DFT results

A free-standing 0.87 nm thick (111) film of TiSi2 [Fddd] (with a the shortest axis and c the longest, 14 atomic layers, both faces Si-terminated and cut 0.28 Å above the next Si layer, with 4.4 O atoms/nm² adsorbed in an ordered layer on the top face, 300 K, current along [1-10], by projection on atomic spheres) was studied in r²SCAN (remark: partly reconstructed from the ideal cut), where its fraction of the ballistic conductance carried by layer 6 from the top (Si) equals 2.2 %, its fraction of the ballistic conductance carried by layer 7 from the top (Si) equals 1.7 %, its fraction of the ballistic conductance carried by layer 8 from the top (Si) equals 2.0 %, its fraction of the ballistic conductance carried by layer 9 from the top (Si) equals 2.1 %, its fraction of the ballistic conductance carried by layer 10 from the top (Ti) equals 17.6 % and its fraction of the ballistic conductance carried by layer 11 from the top (Ti) equals 19.3 %.